First-principles data

r2SCAN+rVV10 run on HoTe2O5Cl [P-1] (remark: 4f levels left out) finished: calculated electronic band gap of a single layer = 3.32 eV
r2SCAN+rVV10 run on CoPaTe2 [R3m] finished: calculated electronic band gap of a single layer = 0.61 eV, calculated single-layer minimum direct Eg (same spin channel) = 0.68 eV, calculated energy gap of an isolated layer including spin–orbit effects = 0.49 eV
DFT-HSE06 run on silicon phosphide (SiP) [C2/m] finished: calculated electronic band gap of a single layer = 2.59 eV
r2SCAN+rVV10 run on triniobium octabromide (Nb3Br8) [R-3m] finished: calculated electronic band gap of a single layer = 0.62 eV, calculated single-layer minimum direct Eg (same spin channel) = 0.89 eV
DFT-HSE06 run on CaBaSbI [R-3m] finished: calculated electronic band gap of a single layer = 2.50 eV
DFT-HSE06 run on Ti3ICl7 [Cm] finished: calculated electronic band gap of a single layer = 1.26 eV
r2SCAN+U+rVV10 run on FeBrCl [Cmc21] finished: calculated electronic band gap of a single layer = 2.63 eV, calculated single-layer minimum direct Eg (same spin channel) = 2.69 eV
DFT-HSE06 run on AlIn2SbSe6 [C2/c] finished: calculated electronic band gap of a single layer = 2.26 eV
DFT-HSE06 run on Pb2CdO2At2 [C2/m] finished: calculated electronic band gap of a single layer = 2.87 eV
DFT-HSE06 run on Mg2Ga2Se5 [P-3m1] finished: calculated electronic band gap of a single layer = 1.59 eV
DFT-HSE06 run on SrRa2N2 [P-3m1] finished: calculated electronic band gap of a single layer = 0.32 eV
r2SCAN+rVV10 run on IrNi3Te8 [C2/m] finished: calculated electronic band gap of a single layer = 0.00 eV
r2SCAN+rVV10 run on Ti2TeS3 [Pm] finished: calculated electronic band gap of a single layer = 0.00 eV
r2SCAN+rVV10 run on PtMgSr2 [R3m] finished: calculated electronic band gap of a single layer = 0.00 eV
DFT-HSE06 run on AlCdCl4 [P-1] finished: calculated electronic band gap of a single layer = 4.04 eV
DFT-HSE06 run on Gd2Sc2BI5 [C2/m] finished: calculated electronic band gap of a single layer = 0.38 eV
DFT-HSE06 run on MgPbGe2Cl8 [P-1] finished: calculated electronic band gap of a single layer = 4.49 eV
DFT-HSE06 run on U2O3Br4 [C2/m] finished: calculated electronic band gap of a single layer = 2.89 eV
DFT-HSE06 run on InScCl6 [C2] finished: calculated electronic band gap of a single layer = 5.03 eV
DFT-HSE06 run on BiSb2 [Cm] finished: calculated electronic band gap of a single layer = 1.50 eV
DFT-HSE06 run on C8H7CoNO5 [P-1] finished: calculated electronic band gap of a single layer = 3.90 eV
DFT-HSE06 run on ZnCa2O2Br2 [I4/mmm] finished: calculated electronic band gap of a single layer = 3.61 eV
DFT-HSE06 run on Na2CaP2S6·8H2O [C2/c] finished: calculated electronic band gap of a single layer = 4.28 eV
DFT-HSE06 run on AgSeF5 [Pnma] finished: calculated electronic band gap of a single layer = 5.09 eV